With HSE, we obtain for tetragonal Mg<sub>2</sub>CdZnSe<sub>4</sub> in P-42m, no. 111 a calculated direct gap E<sub>g</sub>,dir of 2.648 eV.